Simulation summary

compound  space group  method  interband ε2 (3 eV)  interband ε2 (5 eV)
Ca6 Ni2 Sn1  Immm  DFT (r2SCAN)  7.9  3.1
YIrSi2  Cmcm  DFT (r2SCAN)  9.7  8.0